1. RbLuSeTe (Pmm2), on the lattice of CsLuSeTe: DFT (PBE) electron effective mass 0.39 m_e
2. rosiaite (lead metaantimonate), +1.6% biaxial strain in the (10-10) plane: rev-vdW-DF2 electron effective mass 0.38 m_e
3. K3MoI6 (Fm-3m), on the lattice of K3MoBr6: DFT (PBE) (remark: doubtful) electron effective mass 0.84 m_e
4. Ge4SSe3 (Pm), +2% biaxial strain in the (001) plane: GLLB-SC (remark: doubtful) electron effective mass 0.28 m_e
5. Cd1 Cl4 Mn1, 2D sheet: DFT (PBEsol) (remark: doubtful) electron effective mass 1.00 m_e
6. Ag1 La1 O7 Ta2 (I$\bar{4}$m2), -3% uniaxial strain along [110]: DFT (PBE) electron effective mass 0.52 m_e
7. ordered Ba$_{0.5}$Sr$_{0.5}$ZrO$_{3}$ (Amm2), -0.5% uniaxial strain along [001]: DFT (PBEsol) electron effective mass 0.51 m_e
8. ordered W$_{0.75}$Mo$_{0.25}$S$_{2}$ (Imm2), -1% biaxial strain in the (010) plane: PBE+D3(BJ) (remark: doubtful) electron effective mass 0.51 m_e
9. ordered In$_{1.5}$Al$_{0.5}$O$_{3}$ (Cm): DFT (PBE) electron effective mass 0.22 m_e
10. O8 Si1 Ti3 (C2/m): DFT (PBEsol) (remark: doubtful) electron effective mass 0.92 m_e
11. ordered Mg$_{0.4}$Zn$_{0.6}$O (Imm2), -0.5% biaxial strain in the (001) plane: DFT (r2SCAN) electron effective mass 0.28 m_e
12. ordered SnS$_{0.5}$Se$_{0.25}$Te$_{0.25}$ (Pm), -1% biaxial strain in the (100) plane: DFT (LDA) electron effective mass 0.23 m_e
13. C1 Ge1 O8 Si2 (P3): DFT (r2SCAN) electron effective mass 0.78 m_e
14. La4 O9 Y2 (R3), +1% biaxial strain in the (0001) plane, other dimensions held: DFT (PBE) electron effective mass 1.13 m_e
15. K1 Nb1 O2 S1 (P4mm): DFT (PBEsol) (remark: doubtful) electron effective mass 0.49 m_e
16. Cu2 In1 O4 Sc1 (P$\bar{3}$m1), -1% biaxial strain in the (0001) plane: DFT (PBE) electron effective mass 0.49 m_e
17. Ge1 Hf1 O4 (P$\bar{6}$m2): DFT (PBEsol) electron effective mass 0.74 m_e
18. ordered Sn$_{0.1}$Si$_{0.4}$Ge$_{0.5}$ (I$\bar{4}$): DFT (PBEsol) (remark: doubtful) electron effective mass 0.26 m_e
19. Bi3 Ge1 Sb1 Te7 (P3m1): DFT (LDA) (remark: doubtful: the gap is so narrow that the bands may be inverted) electron effective mass 0.09 m_e
20. Al2Ga2P3As (Pm), at 0.5 GPa: DFT (PBE) (remark: doubtful) electron effective mass 0.30 m_e
21. In1 N3 Sc2 (Immm), -3.6% uniaxial strain along [100]: DFT (LDA) electron effective mass 0.38 m_e
22. GeCP2H5I3 (Amm2): LAK electron effective mass 0.41 m_e
23. As1 Au1 P2 Se7 (C2): DFT (PBEsol) electron effective mass 0.39 m_e
24. Na6AsPS4Se4 (P1): PBEsol+D3(BJ) electron effective mass 0.50 m_e